Task: estimate the r2SCAN+rVV10 result for a substrate-free ZrO₂ film 3 cation layers thick, cut parallel to the (111) plane of the monoclinic P21/c crystal (H₂O adsorbed on both faces, 4 per 49 Å² on each) (remark: not checked against measurements; sensitive to the arrangement of H; the k-mesh can miss a band edge).
Answer: energy from the valence band maximum to the vacuum level (average of both surfaces) 6.42 eV, mean of the top- and bottom-surface EAs 1.90 eV and calculated energy band gap (counting any surface states) 4.51 eV

Q: What does HSE06-D3(BJ)//r2SCAN+rVV10 give for the reaction O-H* + MoCp2H2 → O-MoH(C5H5)2* + H2 (MoCp2H2 = bis(cyclopentadienyl)dihydridomolybdenum) on methylated amorphous SiO₂ with 2.8 × 10¹⁴ Si-CH₃/cm² and 1.4 × 10¹⁴ OH/cm² (SiOCH model) (cell footprint 1.45 nm²) (remark: r2SCAN+rVV10 missed its lab check on barriers; one patch of a glass that a learned potential made; the slab may have a lower form)?
A: The activation barrier from the adsorbed state is 2.12 eV and the transition-state level, with the zero of energy at the separated reactants is 1.11 eV.

Q: What does harmonic transition-state theory on rev-vdW-DF2 give for the reaction of adsorbed RuF₅ with adsorbed Si(CH₃)₃ to form adsorbed RuF₄ and SiF(CH₃)₃ on Ru(0001) (remark: this method missed its lab check on barriers; further bonds break past the saddle)?
A: The log₁₀(k_−1/s⁻¹), reverse step, per site with θ = 1 for each reacting adsorbate, T = 300 °C is 1.4.

Task: estimate the rev-vdW-DF2 result for the reaction CH3C(CH)OH* → CH2C(CH)OH* + H* on Cu(111) (remark: this method missed its lab check).
Answer: transition-state energy relative to the adsorbed reactant 1.33 eV

Task: estimate the B2GP-PLYP-D3(BJ)//ωB97X-D3(BJ) result for the gas-phase dissociative electron attachment e⁻ + TiCl3(NEtMe) → TiCl3 + NEtMe⁻ (remark: not checked against measurements).
Answer: 0 K thermochemical threshold energy 2.84 eV

Task: estimate the r2SCAN+rVV10 result for GaN in the flat-layer P6_3/mmc-type hexagonal structure (planarity imposed), 8.33% of cation sites occupied by La (zero external stress, random alloy modelled by one Ga₄₄La₄N₄₈ SQS).
Answer: effective coordination number of Ga 3.6, mean bond length around Ga 1.950 angstrom, effective coordination number of La 4.4, mean bond length around La 2.335 angstrom, effective coordination number of N 3.3 and mean bond length around N 1.952 angstrom

Task: estimate the transition-state theory on ωB97M-V//r2SCAN+rVV10 with a CCSD(T) cluster correction result for the etch step (*Si)3SiF + HF(g) + HF(g) → (*Si)2SiF2 + *SiH + HF(g) (HF breaking the Si-Si back bond, with a second HF as the proton's relay) on Si(111) whose top-layer Si atoms each carry one H (simulation cell with a 1.15 nm² cross-section parallel to the surface) (remark: r2SCAN+rVV10 missed its lab check on barriers).
Answer: lg(k/s⁻¹) at 25 °C, reactant already adsorbed -23.5, lg(k/s⁻¹) at 250 °C, reactant already adsorbed -8.0 and lg(k/s⁻¹) at 600 °C, reactant already adsorbed 0.2

Task: estimate the HSE06 on r2SCAN geometries result for a Ga atom (bonded to 4 O; 3.27 Å from the defect) at interstitial H (charge +1; as a hydroxyl; nearest metals Ga at 2.4 Å, Zn at 2.4 Å, In at 3.1 Å, Ga at 3.3 Å and Ga at 3.3 Å) in amorphous InGaZnO4 of low density (5.24 g/cm³) (remark: such values missed their lab check; a learned potential made the glass).
Answer: ⁷¹Ga C_Q -19.2 MHz